Simulation summary

| compound | space group | system | functional | net spin magnetization integrated over the cell [μB] | maximum local spin moment [μB] |
|---|---|---|---|---|---|
| magnesium chromate(VI) | C2/m, No. 12 | neutral vacancy on the O sublattice (site 2 of 5), 24-atom cell | PBEsol | 2 | 1.369 |